Computed values

r2SCAN+rVV10 gives Te2S5 [#152] a magnetic moment per atom of 0.00 μB per atom.
r2SCAN+rVV10 predicts that Hf3P4 [#166] has a magnetic moment per atom of 0.00 μB per atom.